Computed values

Zr2AuAl3 (R-3m) | DFT-PBEsol | bulk modulus K: 134 GPa
Cu4Ge2SeSTe4 (Cm) | DFT-PBEsol | bulk modulus K: 63 GPa
W2TaMo3 (P4mm) | DFT-HSE06 | bulk modulus K: 290 GPa
GaSnIO6 (P312) | SevenNet-l3i5 (machine-learned potential) | bulk modulus K: 81 GPa
MgYAuAg (F-43m) | DFT-PBEsol | bulk modulus K: 85 GPa
Ti2TaW5 (C2/m) | SevenNet-l3i5 (machine-learned potential) | bulk modulus K: 217 GPa
BaCu2P4 (I4/mmm) | MACE-MPA-0 (machine-learned potential) | bulk modulus K: 63 GPa
HfCo2Cu (P4/mmm) | DFT (LDA) | bulk modulus K: 215 GPa
Pb5GeSe6 (C2/m) | MACE-MPA-0 (machine-learned potential) | bulk modulus K: 45 GPa
MgCd2Zn3S6 (Cm) | DFT-PBEsol | bulk modulus K: 67 GPa
GaAl5P3As3 (P3m1) | PET-OMAD-S (machine-learned potential) | bulk modulus K: 74 GPa
HfTa2Zr3N6 (P-6m2) | DFT-PBEsol | bulk modulus K: 296 GPa
BeAg2SnTe4 (I-42m) | DFT-PBEsol | bulk modulus K: 49 GPa
Mg2Hg2TeSe3 (Fmm2) | DFT-PBEsol | bulk modulus K: 46 GPa
ordered Sc0.5In0.5N (R3m) | DFT-PBEsol | bulk modulus K: 142 GPa
Nb6PtAu (Pm-3) | PET-OMAD-S (machine-learned potential) | bulk modulus K: 188 GPa
InGaSSe2 (R3m) | rVV10 | bulk modulus K: 36 GPa
MgHg2ZnTe4 (R3m) | PET-OMAD-S (machine-learned potential) | bulk modulus K: 41 GPa
Lu3CuO6 (P-1) | MACE-MPA-0 (machine-learned potential) | bulk modulus K: 156 GPa
IrCuAl4 (R-3m) | DFT-PBEsol | bulk modulus K: 118 GPa
AgSbF4 (P4/mmm) | PBEsol+D4 | bulk modulus K: 86 GPa
CuAl2-type Ta2Ni (I4/mcm) | PET-OMAD-S (machine-learned potential) | bulk modulus K: 201 GPa
LiMg2Ir3Ni3Ga3 (Imm2) | DFT-PBEsol | bulk modulus K: 170 GPa
CsLiBr2 (P4/mmm) | DFT-PBEsol | bulk modulus K: 15 GPa
Ba2RuInO6 (Fm-3m) | HSEsol (remark: not the ground state) | bulk modulus K: 171 GPa
Ga2Al2B3P7 (Imm2) | SevenNet-0 (machine-learned potential) | bulk modulus K: 97 GPa
Ti3MoCo2 (Fmm2) | PET-OMat-S (machine-learned potential) | bulk modulus K: 166 GPa
LiScNiSi (F-43m) | PET-OMat-S (machine-learned potential) | bulk modulus K: 115 GPa
InAl3PSb3 (R3m) | DFT-PBEsol | bulk modulus K: 57 GPa
In2AlN2P (P3m1) | PET-OMat-S (machine-learned potential) | bulk modulus K: 98 GPa
TiSiS4 (I41/amd) | PET-OMat-S (machine-learned potential) | bulk modulus K: 79 GPa
Ge6S2Te3Se (Cm) | DFT-r2SCAN (remark: doubtful: it relaxed to a cell whose proportions differ from the given one's by over 8%) | bulk modulus K: 29 GPa